| crystal | space group | system | theory | remark | result |
|---|---|---|---|---|---|
| UNI | P4/nmm | sheet, 2 layers | r²SCAN+D3(BJ) | doubtful | electron work function 4.43 eV |
| Y₂NiZn intermetallic | P4/mmm | - | HISS | - | N(E) within ~0.2 eV of E_F 0.442 states/eV per atom; mean Fermi velocity ⟨v_F⟩ 6.185 10⁵ m/s |
| AlC₂Zr₃ MAX phase | - | O substitutional on C (O_C), site fraction 1/12 | r²SCAN | - | substitution energy -3.59 eV |
| VFe₁₄Ir intermetallic | Cmmm | neutral Fe vacancy (Vac_Fe) (site 3 of 6), pure-element reservoirs, 32-atom supercell | PET-OMat-S (machine-learned potential) | - | defect formation enthalpy ΔH_f 1.74 eV |
| TaNbO₅ (tantalum niobium oxide) | C2 | Cl substitutional on O (Cl_O) (site 1 of 6), site fraction 1/20 | optB88-vdW | doubtful: it includes the strain energy of another functional's geometry | substitution energy 3.98 eV |
| Sr₆ZnBi₂ intermetallic | P6̄2m | (101̄0) face, 22.9 Å thick | HSE12 | - | electron work function 2.53 eV |
| HgSTe₄Zn₄ | Imm2 | (100) face, 8.5 Å thick | HSE06 | - | electron affinity (EA) 3.49 eV |
| Zn₂CrAl₃O₈ (zinc chromium aluminum oxide) | R3̄m | Pb substitutional on Cr (Pb_Cr), site fraction 1/4 | r²SCAN+rVV10 | - | total spin moment per cell 10 μ_B; largest local spin magnetic moment μ_spin 2.562 μ_B |
| LaRhPdP2 | P4/nmm | (100) surface, 4.2 Å film | LDA | doubtful: it includes the strain energy of another functional's geometry | surface energy per unit area 1.53 J/m² |
| La₂RuPt₃P₄ (lanthanum ruthenium platinum phosphide) | P4̄m2 | Sc substitutional on La (Sc_La), site fraction 1/8 | r²SCAN | - | N(E) within ~0.4 eV of E_F 0.425 states/eV per atom |
| δ-Pd2Al3 | P-3m1 | Ta substituting for Al (6-fold site), 1 in 27 | HISS | - | N(E) within ~0.4 eV of E_F 0.197 states/eV per atom |
| BCCuY | P4/nmm | Ni substitutional on Cu (Ni_Cu), site fraction 1/8 | HSE06 | - | substitution energy -0.55 eV |